{"compound": "PbCdTe2", "space_group": "C2/m, no. 12", "system": "(001)-plane biaxial strain: -0.5%", "method": "DFT-PBE", "first-shell Cd bond distance (max.) [Å]": 3.152, "strain perpendicular to the (001) plane [%]": 0.462}
{"compound": "CdMnS2", "space_group": "Cm, no. 8", "system": "+1.2% uniaxial strain parallel to [100]", "method": "DFT-PBE", "first-shell Cd bond distance (max.) [Å]": 2.570, "⟨ε⊥⟩ [%]": -0.403}